- intermetallic ZrMnFe(001) surface in Amm2: RPBE RPBE-calculated hydrogen adsorption energy ΔE_H* -0.807 eV